DFT results

1. hexagonal gallium nitride, tungsten interstitial defect (W_i), defect charge of +4: DFT-r2SCAN (remark: such values missed their lab check) initial-state N 1s binding-energy shift from the perfect crystal (one atom 1.8 Å from the defect's centre) 2.95 eV, initial-state N 1s binding-energy shift from the perfect crystal (mean over 2 atoms 2.2 Å from the defect's centre, the lower in value of 2 sorts there) 2.31 eV, initial-state N 1s binding-energy shift from the perfect crystal (mean over 2 atoms 2.2 Å from the defect's centre, the higher in value of 2 sorts there) 2.47 eV, initial-state N 1s binding-energy shift from the perfect crystal (one atom 2.8 Å from the defect's centre) 1.85 eV, initial-state N 1s binding-energy shift from the perfect crystal (one atom 3.7 Å from the defect's centre) 1.45 eV
2. beta-silicon nitride (#176), nitrogen-site sulfur (S_N), q = -3, 3-fold coordinated N site, host N–Si bond lengths 1.73–1.74 Å: DFT-r2SCAN (remark: such values missed their lab check) initial-state N 1s binding-energy shift from the perfect crystal (mean over 2 atoms 2.6 Å from the defect's centre, the lower in value of 2 sorts there) -2.19 eV, initial-state N 1s binding-energy shift from the perfect crystal (mean over 2 atoms 2.6 Å from the defect's centre, the higher in value of 2 sorts there) -1.81 eV, initial-state N 1s binding-energy shift from the perfect crystal (one atom 3.3 Å from the defect's centre, the lower in value of 2 sorts there) -1.81 eV, initial-state N 1s binding-energy shift from the perfect crystal (one atom 3.3 Å from the defect's centre, the higher in value of 2 sorts there) -1.69 eV, initial-state N 1s binding-energy shift from the perfect crystal (one atom 3.4 Å from the defect's centre) -1.49 eV, initial-state N 1s binding-energy shift from the perfect crystal (one atom 3.5 Å from the defect's centre, the lower in value of 2 sorts there) -1.44 eV